hausmannite (Mn3O4), u: 4.6, double counting: following, kelvin: 600; PBEsol+DMFT at 600 K with U = 4.6 eV, paramagnetic; DMFT gap in the paramagnetic phase: 1.9 eV; largest PM-state long-lived site magnetic moment along one axis calculated with DMFT: 4.8 μB; max. local √⟨m_z²⟩ (DMFT): 4.79 μB
CrMgLiF6 (P42nm), double counting: following, kelvin: 1200; PBEsol+DMFT at 1200 K, paramagnetic; DMFT gap in the paramagnetic phase: 4.5 eV; largest PM-state long-lived site magnetic moment along one axis calculated with DMFT: 2.9 μB; max. local √⟨m_z²⟩ (DMFT): 3.02 μB